Simulation summary

* cesium strontium bromide(11-20) surface (R3c), 16.7 Å thick film: HSEsol electron affinity (EA) 2.15 eV
* SnGe2(101) surface (I4_1/amd), H-capped slab of thickness 8.2 Å: r2SCAN electron affinity (EA) 4.03 eV
* BiTe2Br4 (P-1), 2D form, 1-layer-thick film: r2SCAN+D3(BJ) electron affinity (EA) 5.76 eV
* InAlS2Se (Cmc2_1), 2D form, N = 2 layers: SCAN+rVV10 electron affinity (EA) 4.55 eV
* InGa3Se4 (P2/m), 2D form, 1-layer-thick film: rVV10 (remark: doubtful) electron affinity (EA) 4.56 eV
* In6PSb5 (C2), (100) surface, 6.8 Å film: PBEsol electron affinity (EA) 4.53 eV
* Pb2CdSeTe2 (C2/m), (110) surface, 8.3 Å film: HISS electron affinity (EA) 3.36 eV
* MgZn2O3(11-20) surface (P-3m1), 4.5 Å thick film: HISS electron affinity (EA) 3.73 eV
* orthorhombic bismuth iron oxide(100) surface, 11.1 Å thick film: HSE06 (remark: not the ground state) electron affinity (EA) 3.96 eV
* Pb4Cd2Se5Te(10-10) surface (P-3m1), 11.0 Å thick film: optB88-vdW electron affinity (EA) 4.54 eV
* La2GeS5(100) surface (Pbam), 3.9 Å thick film: HSE06 electron affinity (EA) 5.00 eV
* Pb4S3Se(010) surface (P2_1/m), 8.4 Å thick film: LDA electron affinity (EA) 3.70 eV
* orthorhombic sodium borofluoride(100) surface, 3.4 Å thick film: PBEsol electron affinity (EA) 1.54 eV
* indium monoantimonide(100) surface (P4_2/mnm), 11.9 Å thick film: GAM electron affinity (EA) 4.06 eV [measured: InSb (phase not stated): electron affinity = 4.59 eV (77 K)]
* barium divanadate(110) surface (C2/m), 6.2 Å thick film: r2SCAN+rVV10 electron affinity (EA) 1.99 eV
* InGaNAs (Cm), (010) surface, 9.2 Å film: HSE06 electron affinity (EA) 4.44 eV
* Cu2HfS3(100) surface (P2_1/m), 6.0 Å thick film: HSE12s+SOC electron affinity (EA) 3.81 eV
* YCuS2(11-20) surface (P3m1), 5.8 Å thick film: vdW-DF-cx electron affinity (EA) 3.21 eV
* permanganate of potash(001) surface (Pnma), 3.7 Å thick film: HSE06 electron affinity (EA) 4.79 eV
* AgHg2AlS4(100) surface (I-42m), 11.5 Å thick film: HSE06 electron affinity (EA) 4.78 eV
* Si5CGe4(010) surface (Cm), 7.5 Å thick film: HSE06 (remark: doubtful) electron affinity (EA) 4.32 eV
* Ga2Al2NP3 (Cm), (010) surface, 7.3 Å film: HISS electron affinity (EA) 3.65 eV
* Ca2SnTe3 (P-3m1), (11-20) surface, 6.7 Å film: PBEsol electron affinity (EA) 3.71 eV
* V2O5 (C2/m), sheet, 1 layer: mBEEF electron affinity (EA) 6.95 eV [measured: V2O5 (Pmmn): electron affinity = 6.46 eV]